HfZr9In2 (space group Amm2), (100) surface / the study of adsorption in HSE06 (starting from r²SCAN's structures) / energy of hydrogen adsorption with the Heyd–Scuseria–Ernzerhof (HSE06) functional: -1.40 eV / ΔE$_{ads}$(OH) at the HSE06 level: -2.569 eV / HSE06 adsorption energy of H relative to that of OH: 1.17 eV
Rb$_2$S$_2$(10$\bar{1}$0) surface (space group P$\bar{6}$2m, #189) / the study of adsorption in HSE06 (starting from r²SCAN+rVV10's structures) / energy of hydrogen adsorption with the Heyd–Scuseria–Ernzerhof (HSE06) functional: 0.53 eV
Ti3MoB4 (space group Pm), (101) surface / the study of adsorption in HSE06 (starting from r²SCAN's structures) / energy of hydrogen adsorption with the Heyd–Scuseria–Ernzerhof (HSE06) functional: -1.49 eV
MgGeP$_2$(110) surface (space group I$\bar{4}$2d, #122) / the study of adsorption in HSE06 (starting from r²SCAN+rVV10's structures) / energy of hydrogen adsorption with the Heyd–Scuseria–Ernzerhof (HSE06) functional: -0.22 eV
NbTi$_5$C$_3$(100) surface (space group C2/m, #12) / the study of adsorption in HSE06 (starting from r²SCAN's structures) / energy of hydrogen adsorption with the Heyd–Scuseria–Ernzerhof (HSE06) functional: -1.55 eV / energy of nitrogen adsorption with the Heyd–Scuseria–Ernzerhof (HSE06) functional: -2.68 eV / E$_{ads}$(H) − E$_{ads}$(N) (HSE06): 1.129 eV
Bi$_3$Zr$_2$Hf(010) surface (space group Cmcm, #63) / the study of adsorption in HSE06 (starting from r²SCAN's structures) / energy of hydrogen adsorption with the Heyd–Scuseria–Ernzerhof (HSE06) functional: -0.97 eV
Mg4ZnO5 (space group C2/m), (31-2) surface / the study of adsorption in HSE06 (starting from r²SCAN's structures) / energy of hydrogen adsorption with the Heyd–Scuseria–Ernzerhof (HSE06) functional: 1.45 eV
Ga$_2$ZnZr(111) surface (space group P4/mmm, #123) / the study of adsorption in HSE06 (starting from r²SCAN's structures) / energy of hydrogen adsorption with the Heyd–Scuseria–Ernzerhof (HSE06) functional: -0.357 eV
Sn$_5$Te$_6$(10$\bar{1}$) surface (space group C2/m, #12), slab: large / the study of adsorption in HSE06 (starting from r²SCAN's structures) / energy of hydrogen adsorption with the Heyd–Scuseria–Ernzerhof (HSE06) functional: 0.22 eV
TaNiAs (space group Pnma), (112) surface / the study of adsorption in HSE06 (starting from r²SCAN's structures) / energy of hydrogen adsorption with the Heyd–Scuseria–Ernzerhof (HSE06) functional: -1.091 eV
Pd$_4$La$_3$P$_4$(107) surface (space group Immm, #71) / the study of adsorption in HSE06 (starting from r²SCAN's structures) / energy of hydrogen adsorption with the Heyd–Scuseria–Ernzerhof (HSE06) functional: -0.96 eV / energy of sulfur adsorption with the Heyd–Scuseria–Ernzerhof (HSE06) functional: -2.328 eV / E$_{ads}$(H) − E$_{ads}$(S) (HSE06): 1.37 eV
Nb$_5$TiC$_4$(11$\bar{2}$) surface (space group C2/m, #12) / the study of adsorption in HSE06 (starting from r²SCAN's structures) / energy of hydrogen adsorption with the Heyd–Scuseria–Ernzerhof (HSE06) functional: -1.19 eV / energy of nitrogen adsorption with the Heyd–Scuseria–Ernzerhof (HSE06) functional: -4.20 eV / E$_{ads}$(H) − E$_{ads}$(N) (HSE06): 3.013 eV
Ti$_3$ON(131) surface (space group C2/m, #12) / the study of adsorption in HSE06 (starting from r²SCAN's structures) / energy of hydrogen adsorption with the Heyd–Scuseria–Ernzerhof (HSE06) functional: -0.76 eV
Cu$_2$LaNa$_2$Te$_4$(001) surface (space group C2/m, #12) / the study of adsorption in HSE06 (starting from r²SCAN+rVV10's structures) / energy of hydrogen adsorption with the Heyd–Scuseria–Ernzerhof (HSE06) functional: 0.33 eV
ordered ZnSe$_{0.5}$S$_{0.5}$(112) surface (space group P$\bar{4}$m2, #115) / the study of adsorption in HSE06 (starting from r²SCAN's structures) / energy of hydrogen adsorption with the Heyd–Scuseria–Ernzerhof (HSE06) functional: 1.65 eV
TbIrGa3(110) (space group Pm-3m) / the study of adsorption in HSE06 (starting from r²SCAN's structures) (remark: on one of two sides that nearly tie) / energy of hydrogen adsorption with the Heyd–Scuseria–Ernzerhof (HSE06) functional: -0.57 eV / E$_{ads}$(H) − E$_{ads}$(S) (HSE06): 1.55 eV